r2SCAN+rVV10 gives the reaction Ga* + 3 F* + 2 SiBr4(g) → Ga vacancy + GaFBr2(g) + 2 SiFBr3(g) at a top Ga atom (originally bonded to 5 F) on 5-coordinated surface site of GaF₃ (01-12) (2.01 nm² cell) (remark: this method missed its lab check on which materials etch) an overall reaction energy per atom removed of 2.57 eV.
PW6B95-D3(BJ)//ωB97X-D3(BJ) predicts that the encounter complex for gas-phase conversion of Ir(CH₃)F₅ and Al(CH₃)₃ into Ir(CH₃)₂F₄ and Al(CH₃)₂F by ligand exchange (quartet) (remark: not checked against measurements; strong spin-orbit coupling is left out) has a relative enthalpy at 298 K (vs. separated reactants) of -269.9 kJ/mol.
r2SCAN+rVV10 gives a short-circuited metal-insulator-metal stack (metal: Pt(111), insulator: wurtzite Al₀.₆₇Sc₀.₃₃N(0001)) (8 cation planes thick, ordered alloy with zigzag chains of the rarer cation, fcc Pt strained to fit the film, abrupt single-domain model, with Hf in place of all the outermost cations at its top interface) (remark: not checked against measurements; such voltages were far off in lab checks, mostly with the wrong sign) a built-in potential Vbi (n-type Schottky barrier at the top electrode minus that at the bottom, at D = 0) of 0.00 V.
r2SCAN predicts that a Ga atom (bonded to 4 O; 3.70 Å from the defect) at an O vacancy holding two H (charge 0; as two H on metals; the missing O was bonded to 2 In and 2 Zn; nearest metals Zn at 1.8 Å, In at 2.2 Å, In at 2.4 Å, Zn at 2.6 Å and Ga at 3.3 Å) in a-InGaZnO (In:Ga:Zn = 1:1:2) (remark: such values missed their lab check; a learned potential made the glass) has a ⁷¹Ga quadrupolar coupling constant C_Q of -22.5 MHz and an EFG asymmetry parameter η of 0.46.